## Tl2SnCl2F4 in C2/m
r²SCAN+rVV10 results
EFG V_zz (Tl): 5.23 ×10²¹ V/m²
asymmetry parameter of the electric field gradient at Tl: 0.99
EFG V_zz (Sn): 5.82 ×10²¹ V/m²
asymmetry parameter of the electric field gradient at Sn: 0.65
EFG V_zz (Cl): 14.2 ×10²¹ V/m²
asymmetry parameter of the electric field gradient at Cl: 0.12

## SnTa3Se6 in P63/mcm
DFT (r2SCAN) results
EFG V_zz (Sn): 0.93 ×10²¹ V/m²
asymmetry parameter of the electric field gradient at Sn: 0.00
EFG V_zz (Se): 6.27 ×10²¹ V/m²
asymmetry parameter of the electric field gradient at Se: 0.36

## AsHfV in Pnma, #62
DFT (r2SCAN) results
EFG V_zz (Hf): 5.68 ×10²¹ V/m²
asymmetry parameter of the electric field gradient at Hf: 0.99
Hf quadrupolar coupling constant C_Q (absolute value): 463 MHz
Hf NQR frequency ν_NQR (highest line): 88.8 MHz
EFG V_zz (V): -2.73 ×10²¹ V/m²
asymmetry parameter of the electric field gradient at V: 0.06

## Cu₄La₄O₄S₃Se in P4mm, #99
DFT (r2SCAN) results
EFG V_zz (Cu): 1.15 ×10²¹ V/m²
asymmetry parameter of the electric field gradient at Cu: 0.59
Cu quadrupolar coupling constant C_Q (absolute value): 6.13 MHz
Cu NQR frequency ν_NQR (highest line): 3.24 MHz
EFG V_zz (O): 0.86 ×10²¹ V/m²
asymmetry parameter of the electric field gradient at O: 0.07

## KN₂Pa in R3̄m, #166
DFT (r2SCAN) results
EFG V_zz (K): -4.26 ×10²¹ V/m²
asymmetry parameter of the electric field gradient at K: 0.00
K quadrupolar coupling constant C_Q (absolute value): 6.21 MHz
K NQR frequency ν_NQR (highest line): 3.10 MHz
EFG V_zz (Pa): 84.1 ×10²¹ V/m²
asymmetry parameter of the electric field gradient at Pa: 0.00

## BaCuRh in P6̄m2, #187
DFT (r2SCAN) results
EFG V_zz (Ba): -13.4 ×10²¹ V/m²
asymmetry parameter of the electric field gradient at Ba: 0.00
Ba quadrupolar coupling constant C_Q (absolute value): 76.2 MHz
Ba NQR frequency ν_NQR (highest line): 38.1 MHz
EFG V_zz (Rh): -0.89 ×10²¹ V/m²
asymmetry parameter of the electric field gradient at Rh: 0.00

## GeMgSr in P4/nmm, #129
DFT (r2SCAN) results
EFG V_zz (Sr): 2.48 ×10²¹ V/m²
asymmetry parameter of the electric field gradient at Sr: 0.00
Sr quadrupolar coupling constant C_Q (absolute value): 18.3 MHz
Sr NQR frequency ν_NQR (highest line): 3.04 MHz
EFG V_zz (Mg): -0.04 ×10²¹ V/m²
EFG V_zz (Ge): 3.58 ×10²¹ V/m²

## CsO₈P₂Pu in P3̄, #147
r²SCAN+U results
EFG V_zz (Cs): 8.45 ×10²¹ V/m²
asymmetry parameter of the electric field gradient at Cs: 0.00
Cs quadrupolar coupling constant C_Q (absolute value): 0.701 MHz
Cs NQR frequency ν_NQR (highest line): 0.150 MHz
EFG V_zz (P): -4.87 ×10²¹ V/m²
asymmetry parameter of the electric field gradient at P: 0.00